First-principles data

Q: What does vdW-DF give for TaCoNi (Cmcm)?
A: The electronic DOS in a window of about ±0.2 eV centered on the Fermi energy is 0.741 states/eV per atom.

Task: estimate the DFT-r2SCAN result for CaCuTe2 (P4/mmm).
Answer: electronic DOS in a window of about ±0.2 eV centered on the Fermi energy 0.577 states/eV per atom and average vF 4.494 10⁵ m/s

Q: What does MS1 give for In4Cd3 (R-3m) (remark: doubtful)?
A: The electronic DOS in a window of about ±0.2 eV centered on the Fermi energy is 0.433 states/eV per atom.

Task: estimate the DFT-PBEsol result for La2Pt3ZnSn4 (P-4m2) (+1.5% biaxial strain in the (001) plane).
Answer: electronic DOS in a window of about ±0.2 eV centered on the Fermi energy 0.419 states/eV per atom and ⟨σ∥⟩ (tension positive) 1.310 GPa

Q: What does DFT-r2SCAN give for ScRhNiSn (I-4m2) (on the lattice of ScRhPtSn) (remark: doubtful: the average over energy may be far from the value at the Fermi level itself, and can even change the other way)?
A: The electronic DOS in a window of about ±0.2 eV centered on the Fermi energy is 0.622 states/eV per atom.

Task: estimate the MS-B86bl result for CrRuPd6 (P4/mmm).
Answer: electronic DOS in a window of about ±0.2 eV centered on the Fermi energy 1.401 states/eV per atom, spin polarization P close to the Fermi level 4.56 % and max. atomic spin moment ms 3.309 Bohr magnetons

Q: What does DFT-r2SCAN give for Ba2IrNiCd4 (Amm2)?
A: The electronic DOS in a window of about ±0.2 eV centered on the Fermi energy is 0.525 states/eV per atom.

Q: What does MS2 give for NbP2 (P6/mmm)?
A: The electronic DOS in a window of about ±0.2 eV centered on the Fermi energy is 0.664 states/eV per atom and the average vF is 6.316 10⁵ m/s.

Task: estimate the DFT-PBEsol result for RhRu6Pt (P-6m2) (on the lattice of RhCo6Pt).
Answer: electronic DOS in a window of about ±0.2 eV centered on the Fermi energy 0.753 states/eV per atom, arithmetic mean of the Voigt and Reuss shear moduli 300.0 GPa, Young's modulus E in the Hill approximation 785.6 GPa, elastic tensor component C11 1125 GPa, elastic tensor component C12 479.6 GPa and elastic tensor component C13 430.6 GPa

Task: estimate the DFT (LDA) result for Ta2V3W (R-3m) (-1% biaxial strain in the (11-20) plane) (remark: doubtful: the average over energy may be far from the value at the Fermi level itself, and can even change the other way).
Answer: electronic DOS in a window of about ±0.2 eV centered on the Fermi energy 0.564 states/eV per atom

Task: estimate the r2SCAN+rVV10 result for Zn7Cu (Fmmm).
Answer: electronic DOS in a window of about ±0.2 eV centered on the Fermi energy 0.279 states/eV per atom

Task: estimate the optB88-vdW result for InCuO (Cmme).
Answer: electronic DOS in a window of about ±0.2 eV centered on the Fermi energy 0.087 states/eV per atom

Q: What does rSCAN give for MoCr2C (Cmcm) (+1.5% uniaxial strain along [100])?
A: The electronic DOS in a window of about ±0.2 eV centered on the Fermi energy is 0.714 states/eV per atom.

Task: estimate the DFT-r2SCAN result for Ni2PdCuIn2 (P-6m2).
Answer: electronic DOS in a window of about ±0.2 eV centered on the Fermi energy 0.467 states/eV per atom

Q: What does r2SCAN+rVV10 give for PtCuNi (P3m1)?
A: The electronic DOS in a window of about ±0.2 eV centered on the Fermi energy is 0.778 states/eV per atom, the spin polarization P close to the Fermi level is -49.64 % and the max. atomic spin moment ms is 1.023 Bohr magnetons.

Task: estimate the r2SCAN+rVV10+SOC result for Mg3RuPd2InGa2 (Amm2).
Answer: electronic DOS in a window of about ±0.2 eV centered on the Fermi energy 0.340 states/eV per atom

Q: What does vdW-DF give for Sc3PtCu2Al3 (P-62m)?
A: The electronic DOS in a window of about ±0.2 eV centered on the Fermi energy is 0.578 states/eV per atom.

Task: estimate the DFT-r2SCAN result for ScTaRuIn (P4mm) (on the lattice of ScZrRuIn).
Answer: electronic DOS in a window of about ±0.2 eV centered on the Fermi energy 1.029 states/eV per atom and average vF 2.108 10⁵ m/s

Task: estimate the DFT-HSE06 result for Nb5Mn (P4/mmm).
Answer: electronic DOS in a window of about ±0.2 eV centered on the Fermi energy 0.794 states/eV per atom

Q: What does DFT (LDA) give for hexagonal close-packed Pt?
A: The electronic DOS in a window of about ±0.2 eV centered on the Fermi energy is 1.774 states/eV per atom.

Q: What does DFT-HSE06 give for Mn4Co5 (I4/mmm)?
A: The electronic DOS in a window of about ±0.2 eV centered on the Fermi energy is 0.214 states/eV per atom, the spin polarization P close to the Fermi level is -5.99 % and the max. atomic spin moment ms is 3.782 Bohr magnetons.

Task: estimate the OFR2 result for Y3Sb2Te (P-3m1).
Answer: electronic DOS in a window of about ±0.2 eV centered on the Fermi energy 0.302 states/eV per atom

Q: What does rSCAN give for L12 TiPd3 (Pm-3m) (-1.2% uniaxial strain along [111])?
A: The electronic DOS in a window of about ±0.2 eV centered on the Fermi energy is 0.507 states/eV per atom, the average vF is 2.294 10⁵ m/s, the strain-induced change in total energy is 2.179 meV/atom and the σ_uniaxial (tensile > 0) is -3.725 GPa.

Task: estimate the SCAN result for V2CoNi2Si4 (P3m1).
Answer: electronic DOS in a window of about ±0.2 eV centered on the Fermi energy 0.420 states/eV per atom, spin polarization P close to the Fermi level 50.12 % and max. atomic spin moment ms 0.736 Bohr magnetons

Task: estimate the DFT-PBEsol result for RuAgP (F-43m).
Answer: electronic DOS in a window of about ±0.2 eV centered on the Fermi energy 0.529 states/eV per atom, average vF 5.676 10⁵ m/s, arithmetic mean of the Voigt and Reuss shear moduli 47.35 GPa, Young's modulus E in the Hill approximation 130.9 GPa, elastic tensor component C11 266.6 GPa and elastic tensor component C12 145.5 GPa

Task: estimate the rVV10+SOC result for NaUO4 (R-3m) (+2.4% biaxial strain in the (0001) plane).
Answer: electronic DOS in a window of about ±0.2 eV centered on the Fermi energy 0.318 states/eV per atom, strain-induced change in total energy 12.96 meV/atom and ⟨σ∥⟩ (tension positive) 6.120 GPa

Task: estimate the DFT-PBEsol result for Pb6Si3C (R3m).
Answer: electronic DOS in a window of about ±0.2 eV centered on the Fermi energy 0.259 states/eV per atom

Q: What does DFT-PBEsol give for Co4PdPt3 (Cm)?
A: The electronic DOS in a window of about ±0.2 eV centered on the Fermi energy is 0.948 states/eV per atom, the spin polarization P close to the Fermi level is -70.14 % and the max. atomic spin moment ms is 1.903 Bohr magnetons.

Q: What does DFT-r2SCAN give for CrB-type VB (Cmcm)?
A: The electronic DOS in a window of about ±0.2 eV centered on the Fermi energy is 0.288 states/eV per atom and the average vF is 4.146 10⁵ m/s.

Q: What does r2SCAN-L give for Hf5RhRu4 (P4/mmm)?
A: The electronic DOS in a window of about ±0.2 eV centered on the Fermi energy is 0.352 states/eV per atom.

Task: estimate the r2SCAN+D3(BJ) result for KOsOCl4 (C2/m) (-0.8% uniaxial strain along [010]).
Answer: electronic DOS in a window of about ±0.2 eV centered on the Fermi energy 0.545 states/eV per atom, spin polarization P close to the Fermi level -70.32 %, strain-induced change in total energy 1.099 meV/atom and σ_uniaxial (tensile > 0) -2.002 GPa

Task: estimate the DFT-r2SCAN result for La4SnAsTe2 (P2/m).
Answer: electronic DOS in a window of about ±0.2 eV centered on the Fermi energy 0.335 states/eV per atom, arithmetic mean of the Voigt and Reuss shear moduli 32.43 GPa, Young's modulus E in the Hill approximation 81.61 GPa, Poisson's ratio (Hill) 0.258, aggregate compressional wave velocity VP 4.013 km/s and transverse elastic wave velocity in the polycrystal 2.291 km/s